According to WC, the (001) surface of γ-TeO2 (P212121) (17.6 Å film) has an ionization energy of 7.0 eV.
According to GGA-PBEsol, a sheet of NbSnPtSe5S (remark: doubtful) has a density of states within about 0.4 eV of the Fermi level of 0.409 states/eV per atom.
At the PBE+rVV10L level, a neutral As vacancy (V_As) in Al2 As1 P1 (#156) (36-atom host supercell, chemical potentials taken from the elemental phases) (remark: doubtful: it includes the strain energy of another functional's geometry) shows a defect formation energy of 3.5 eV.
At the PBE+D3(BJ) level, a 2D form of 2H-tantalum disulphide (#194) (3 ML) shows a cleavage energy of 0.6 J/m2.
At the PBE+D3 level, a (100)-oriented Cd1 Mg5 O6 surface (#12) (13.9 Å thick layer) (remark: doubtful: it includes the strain energy of another functional's geometry) shows a surface energy of 2.7 J/m2.
According to r²SCAN, a (11-20)-oriented 2H-silver cobaltite surface (#194) (4.3 Å thick layer) has an electron affinity of 4.7 eV.
According to GGA-PBEsol, In substituting for Sn (In_Sn) in C1 Ge4 Sn1 (#156) (1/4 substitution) has a substitution energy of -0.1 eV.
At the MACE-MPA-0 (machine-learned potential) level, Co5 Mo1 W2 (#65) (remark: doubtful: the cell and its end members may not have kept one structure) shows an energy of mixing from WMo3 and WCo3 in the P2/m structure of -4.144 meV/atom.
According to AM05, a (101)-oriented Ni1 Ru1 surface (#123) (17.0 Å thick layer) (remark: doubtful: it includes the strain energy of another functional's geometry) has a surface energy of 2.5 J/m2.
At the PBE+D3(BJ) level, S4 Sn1 Zr1 (#10) shows a lowest optical phonon at the zone centre (negative if imaginary) of 40.52 cm⁻¹.
According to GGA-PBEsol, the (11-20) surface of HfMoN2 (P-6m2) (5.5 Å film) has a work function of 3.6 eV.
According to PW91, a (11-20)-oriented Cd2 S1 Se1 surface (#166) (8.0 Å thick layer) has an ionization energy of 5.1 eV.